At the RPA@r2SCAN level, ScGe2SbSe2S3 [Cm, no. 8] (remark: doubtful: the cell and its end members may not have kept one structure) shows an energy of mixing from ScGe2SbSe5 and ScGe2SbS5 in the Cm structure of 10.30 meV/atom. At the HSE12+SOC level, ScGe2SbSe4S [Cm, no. 8] (remark: doubtful: the cell and its end members may not have kept one structure) shows an energy of mixing from ScGe2SbSe5 and ScGe2SbS5 in the Cm structure of 1.074 meV/atom. At the DFT-LDA level, ScGe2SbSeS4 [Cm] (remark: doubtful: it includes the strain energy of another functional's geometry) shows an energy of mixing from ScGe2SbSe5 and ScGe2SbS5 in the Cm structure of 8.670 meV/atom.